DFT results

Within PBE, a thin (110)-oriented layer of Al2Cu (approximately 12 Å thick) is found to have a density of states within about 0.2 eV of the Fermi energy of 0.344 states/eV per atom. A manganese substitutional on ruthenium (next to 1 Ge, 6 Ru and 6 Si) in ordered RuGe0.25Si0.75 (R3) (dopant: Mn, 6.25%) was studied in vdW-DF-cx (remark: doubtful: the moment doesn't fit the electron count, so bands are partly filled on this k-mesh), where its total magnetic moment per cell equals 0.900 Bohr magnetons and its maximum local spin moment equals 0.887 Bohr magnetons. Within r²SCAN, Pt2Si3 (P63/mmc) (remark: doubtful: it includes the strain energy of another functional's geometry) is found to have a formation energy from the elements of -0.50 eV/atom. A (11-20)-oriented surface of GaAl4As3Sb2 (R3m) (film thickness 6.2 Å) was studied in HSE06, where its calculated minimum direct band gap equals 0.807 eV.